Relaxed structures from a DFT study of an O vacancy near the interface of SiO2 on Si0.75Ge0.25(001) strained to Si

They can include metastable forms and reference structures, such as a clean host or a free molecule. Learned potentials proposed many of the starting structures, and made any amorphous part.

A reaction's end (Ge20H9NO68Si113), relaxed in HSE06:
211
Lattice="10.8886 0 0 0 10.8886 0 0.5327 0.1803 30.2467" pbc="T T T"
O 2.814 8.21 0.176
O 8.315 2.729 0.272
Si 1.662 7.11 0.616
Si 1.29 1.291 0.724
Si 4.419 4.131 0.654
Si 3.932 9.332 0.654
Si 7.247 1.579 0.785
Si 7.46 7.4 0.786
Si 9.156 9.125 0.767
Si 9.435 3.793 0.855
Si 2.823 5.432 1.86
Si 2.818 0.049 1.993
Si 8.318 5.541 1.987
Si 0.098 8.214 1.984
Si 5.581 8.221 1.958
Si 5.679 2.78 2.075
Si 8.291 10.867 2.111
Si 0.041 2.614 2.184
Si 4.203 1.422 3.341
Si 1.497 4.085 3.319
Si 4.199 6.799 3.273
Si 6.991 4.171 3.412
Si 9.693 6.826 3.389
Si 1.462 9.569 3.361
Si 6.847 9.571 3.418
Si 9.603 1.3 3.534
Si 2.864 2.783 4.72
Si 2.863 8.192 4.664
Si 8.288 8.209 4.718
Ge 5.499 0.043 4.798
Si 8.301 2.779 4.79
Ge 0.134 5.426 4.763
Ge 5.522 5.469 4.755
Ge 0.113 10.841 4.852
Ge 1.521 6.857 6.134
Si 4.14 9.525 6.148
Ge 1.504 1.422 6.16
Ge 6.915 1.436 6.184
Si 4.17 4.107 6.166
Si 9.649 4.085 6.185
Ge 6.93 6.867 6.154
Si 9.593 9.502 6.198
Si 2.847 5.476 7.55
Si 8.288 5.454 7.524
Si 5.525 8.222 7.534
Si 10.986 8.178 7.532
Si 2.83 10.899 7.537
Si 5.528 2.787 7.551
Si 10.995 2.753 7.564
Si 8.276 10.911 7.552
Si 4.163 1.417 8.871
Si 9.614 1.401 8.92
Si 1.485 4.103 8.899
Si 6.927 4.112 8.9
Si 9.628 6.823 8.879
Si 4.178 6.866 8.914
Si 1.458 9.54 8.885
Si 6.893 9.566 8.897
Si 8.269 8.19 10.216
Ge 5.506 0.063 10.268
Si 2.858 2.776 10.266
Si 8.267 2.771 10.295
Ge 10.966 5.436 10.276
Ge 5.544 5.468 10.286
Si 2.827 8.24 10.282
Ge 10.976 10.889 10.289
Si 9.566 9.509 11.633
Ge 1.511 1.406 11.671
Ge 6.858 1.453 11.723
Si 4.193 4.097 11.695
Si 9.604 4.098 11.705
Ge 1.485 6.824 11.67
Ge 6.941 6.863 11.691
Si 4.137 9.626 11.683
Si 11.003 2.752 13.021
Si 10.905 8.148 12.988
Si 5.528 8.287 12.977
Si 8.202 10.852 12.99
Si 2.853 0.09 13.148
Si 8.255 5.44 13.105
Si 2.888 5.466 13.059
Si 5.494 2.819 13.185
Si 9.573 1.345 14.241
Si 4.22 6.96 14.34
Si 1.396 9.498 14.271
Si 1.513 4.081 14.373
Si 9.584 6.833 14.439
Si 6.835 9.57 14.428
Si 4.144 1.505 14.635
Si 6.88 4.178 14.563
Si 10.872 10.793 15.537
Si 8.315 2.672 15.705
Ge 11.052 5.468 15.718
Si 2.743 8.204 15.66
Si 8.214 8.211 15.763
Ge 5.604 5.793 15.891
Ge 5.56 10.958 15.942
Si 2.952 3.107 16.008
O 1.027 0.869 16.355
Si 10.05 3.671 16.9
Si 1.933 6.447 16.958
Si 9.446 9.696 17.004
Si 3.942 9.596 17.091
Si 7.353 1.119 17.195
Si 3.995 4.763 17.248
Si 0.735 2.037 17.43
O 2.236 2.659 17.482
Ge 6.941 7.145 17.488
O 8.421 10.834 17.631
O 5.311 3.85 17.928
H 3.039 10.495 17.862
O 10.164 8.856 18.223
H 9.654 4.054 18.266
O 1.217 6.977 18.4
O 6.972 1.926 18.57
Si 5.352 8.538 18.588
O 11.112 1.33 18.791
Si 6.395 3.379 18.994
Si 10.752 7.584 19.045
N 3.386 4.955 19.075
O 7.607 4.45 19.205
H 2.389 5.129 19.162
O 9.637 6.397 19.162
H 3.841 5.798 19.436
Si 8.061 6.011 19.363
O 5.955 9.805 19.462
H 3.624 4.171 19.678
O 4.738 7.512 19.763
Si 10.877 1.255 20.373
O 5.648 3.234 20.425
O 11.145 8.132 20.522
O 9.302 1.171 20.772
O 4.696 0.807 20.941
O 7.787 6.362 20.945
Si 5.649 10.398 20.934
O 0.687 10.778 20.91
O 0.625 2.592 20.999
O 3.209 2.916 21.267
Si 4.715 2.353 21.394
Si 4.574 7.684 21.379
Si 10.952 9.4 21.497
O 7.036 10.838 21.606
O 1.603 4.933 21.7
O 3.066 7.208 21.716
O 9.36 9.63 21.729
Si 8.603 0.167 21.841
O 4.878 9.226 21.761
Si 1.754 3.307 21.882
O 5.573 6.725 22.193
Si 7.07 6.149 22.383
Si 2.352 6.058 22.601
O 7.013 4.586 22.826
O 5.284 2.545 22.889
O 0.776 9.123 22.911
O 8.797 0.78 23.314
O 1.544 2.796 23.387
O 3.505 5.237 23.374
O 7.767 6.98 23.585
O 1.373 6.712 23.69
Si 6.256 3.499 23.765
H 1.989 3.223 24.125
Si 0.684 8.102 24.151
O 10.054 7.78 24.516
O 7.28 2.542 24.554
Si 8.125 1.173 24.718
O 5.372 4.293 24.865
Si 3.973 5.086 24.904
Si 8.612 7.247 24.94
O 7.171 10.831 25.199
O 1.409 8.738 25.423
O 2.784 4.202 25.572
O 4.128 6.539 25.568
O 9.341 1.458 25.738
O 8.748 5.846 25.753
O 7.961 8.392 25.891
O 5.444 8.831 25.979
Si 6.882 9.569 26.181
H 2.891 10.639 26.165
O 0.773 2.712 26.402
Si 4.553 7.653 26.665
Si 2.16 9.466 26.654
Si 10.167 2.252 26.868
Si 2.047 3.583 26.874
O 9.364 3.627 27.202
Si 8.981 5.207 27.224
O 3.223 8.369 27.247
O 3.123 2.638 27.609
O 5.298 4.17 27.664
O 6.917 10.186 27.683
O 1.629 4.803 27.831
O 5.396 6.848 27.796
O 1.076 9.952 27.755
O 10.191 6.042 27.932
O 5.377 1.467 27.992
O 7.608 5.382 28.048
O 10.355 1.196 28.086
Si 4.58 2.841 28.273
Si 6.031 5.46 28.348
Si 6.151 0.251 28.747
Si 0.58 5.549 28.806
Si 11.037 10.782 28.791
O 9.937 9.778 29.437
O 1.383 6.745 29.532
H 7.714 7.341 29.598
O 5.094 10.226 29.563
O 7.215 0.956 29.725
O 4.431 3.148 29.854
O 10.903 4.481 29.864
H 2.382 2.445 30.033
O 5.79 5.372 29.951
O 1.009 0.378 30.06

A reaction's end (Ge20H9NO68Si113), relaxed in HSE06:
211
Lattice="10.8886 0 0 0 10.8886 0 0.5327 0.1803 30.2467" pbc="T T T"
O 2.807 8.213 0.183
O 8.308 2.733 0.279
Si 1.653 7.115 0.619
Si 1.276 1.292 0.726
Si 4.401 4.138 0.653
Si 3.923 9.336 0.658
Si 7.236 1.585 0.786
Si 7.448 7.403 0.789
Si 9.141 9.129 0.769
Si 9.427 3.799 0.858
Si 2.813 5.438 1.867
Si 2.808 0.052 1.994
Si 8.308 5.545 1.989
Si 0.087 8.218 1.982
Si 5.572 8.225 1.964
Si 5.666 2.785 2.071
Si 8.28 10.871 2.113
Si 10.925 2.623 2.188
Si 4.196 1.424 3.34
Si 1.491 4.09 3.325
Si 4.192 6.801 3.278
Si 6.982 4.172 3.41
Si 9.685 6.828 3.388
Si 1.454 9.57 3.36
Si 6.84 9.574 3.422
Si 9.598 1.302 3.534
Si 2.861 2.783 4.721
Si 2.856 8.196 4.667
Si 8.283 8.209 4.719
Ge 5.492 0.046 4.799
Si 8.295 2.781 4.789
Ge 0.126 5.431 4.764
Ge 5.518 5.468 4.757
Ge 0.108 10.841 4.852
Ge 1.513 6.86 6.135
Si 4.135 9.526 6.15
Ge 1.502 1.421 6.16
Ge 6.912 1.436 6.185
Si 4.172 4.102 6.168
Si 9.644 4.085 6.185
Ge 6.927 6.865 6.155
Si 9.591 9.499 6.198
Si 2.844 5.474 7.54
Si 8.285 5.453 7.528
Si 5.522 8.221 7.532
Si 10.983 8.179 7.54
Si 2.829 10.9 7.541
Si 8.276 10.908 7.547
Si 5.529 2.783 7.56
Si 10.993 2.752 7.561
Si 4.166 1.409 8.882
Si 9.614 1.395 8.914
Si 1.49 4.1 8.89
Si 6.93 4.11 8.908
Si 9.625 6.82 8.886
Si 4.172 6.861 8.903
Si 1.457 9.544 8.892
Si 6.897 9.563 8.893
Si 8.264 8.19 10.22
Si 2.86 2.778 10.266
Si 8.275 2.76 10.295
Ge 10.976 5.429 10.27
Ge 5.533 5.468 10.278
Si 2.83 8.233 10.277
Ge 5.514 10.937 10.276
Ge 10.975 10.896 10.295
Si 9.564 9.511 11.632
Ge 1.516 1.415 11.675
Ge 6.865 1.445 11.728
Si 4.195 4.097 11.698
Si 9.631 4.077 11.697
Ge 1.488 6.821 11.666
Ge 6.918 6.865 11.684
Si 4.153 9.596 11.685
Si 8.249 5.419 13.041
Si 10.905 8.146 12.979
Si 5.523 8.268 13.027
Si 8.207 10.848 13.002
Si 2.874 0.082 13.115
Si 11.027 2.757 13.057
Si 2.89 5.47 13.064
Si 5.497 2.813 13.183
Si 1.417 9.508 14.235
Si 9.586 1.334 14.255
Si 1.548 4.108 14.414
Si 9.535 6.819 14.374
Si 4.213 6.921 14.4
Si 6.92 4.168 14.528
Si 6.844 9.572 14.457
Si 4.15 1.478 14.615
Si 10.902 10.776 15.529
Si 8.314 2.653 15.713
Ge 10.942 5.453 15.67
Si 2.754 8.259 15.66
Si 8.214 8.172 15.757
Ge 5.685 5.773 15.893
Ge 5.579 0.095 15.97
Si 3 3.065 16.016
O 1.033 0.864 16.358
Si 10.04 3.654 16.907
Si 1.616 6.665 16.909
H 2.666 5.631 17.04
Si 9.483 9.637 16.968
Si 3.95 9.638 17.108
Si 7.414 1.093 17.241
Si 4.504 4.345 17.264
Si 0.742 2.036 17.432
O 2.235 2.674 17.465
Ge 6.934 7.163 17.524
O 8.446 10.758 17.541
O 5.678 3.277 17.72
H 3.033 10.539 17.858
H 9.674 4.078 18.267
O 10.111 8.873 18.273
O 1.148 7.081 18.427
Si 5.35 8.592 18.618
O 7.334 1.78 18.732
O 11.107 1.322 18.783
N 4.023 4.938 18.793
H 3.596 5.837 18.922
Si 6.611 3.195 19.04
Si 10.685 7.624 19.125
O 7.655 4.428 19.201
O 9.611 6.407 19.206
H 3.639 4.272 19.449
Si 8.038 6 19.39
O 5.966 9.866 19.471
O 4.699 7.619 19.776
Si 10.897 1.289 20.375
O 5.771 3.108 20.402
O 11.091 8.162 20.592
O 9.333 1.24 20.812
O 0.676 2.633 20.939
O 0.688 10.805 20.924
O 4.639 0.804 20.968
O 7.752 6.35 20.961
Si 5.648 10.434 20.957
O 3.26 3.015 21.164
Si 4.719 2.367 21.362
Si 4.559 7.722 21.388
Si 10.93 9.454 21.544
O 7.029 10.933 21.603
O 1.605 4.989 21.667
O 3.044 7.295 21.749
Si 1.806 3.37 21.804
O 4.932 9.246 21.801
O 9.339 9.698 21.759
Si 8.595 0.243 21.858
O 5.538 6.73 22.191
Si 7.027 6.152 22.397
Si 2.331 6.11 22.583
O 6.982 4.592 22.843
O 5.239 2.576 22.876
O 0.748 9.184 22.961
O 8.775 0.846 23.336
O 1.629 2.812 23.302
O 3.474 5.288 23.373
O 7.727 6.986 23.597
O 1.327 6.739 23.67
Si 6.206 3.512 23.773
H 2.034 3.255 24.052
Si 0.65 8.119 24.165
O 10.015 7.802 24.512
O 7.214 2.553 24.584
Si 8.082 1.199 24.738
O 5.324 4.314 24.868
Si 3.93 5.117 24.9
Si 8.581 7.257 24.944
O 7.146 10.836 25.198
O 1.37 8.714 25.461
O 2.741 4.226 25.558
O 4.089 6.559 25.586
O 9.29 1.479 25.771
O 8.732 5.859 25.762
O 7.93 8.398 25.901
O 5.416 8.846 25.99
H 2.853 10.64 26.147
Si 6.856 9.579 26.184
O 0.745 2.716 26.401
Si 4.526 7.67 26.679
Si 2.134 9.472 26.664
Si 10.14 2.268 26.885
Si 2.019 3.594 26.86
O 9.351 3.649 27.225
Si 8.965 5.227 27.234
O 3.204 8.392 27.272
O 3.107 2.656 27.592
O 5.287 4.181 27.668
O 6.898 10.201 27.685
O 1.604 4.807 27.828
O 5.374 6.861 27.806
O 1.06 9.973 27.77
O 10.173 6.062 27.947
O 5.354 1.478 28.001
O 10.337 1.214 28.105
O 7.591 5.403 28.057
Si 4.557 2.856 28.27
Si 6.013 5.474 28.352
Si 6.135 0.263 28.75
Si 0.566 5.558 28.807
Si 11.014 10.795 28.802
O 9.913 9.784 29.439
O 1.377 6.749 29.535
H 7.7 7.346 29.602
O 5.085 10.234 29.571
O 7.203 0.967 29.726
O 4.399 3.165 29.851
O 10.894 4.49 29.871
H 2.364 2.431 30.018
O 5.773 5.382 29.956
O 0.974 0.377 30.086
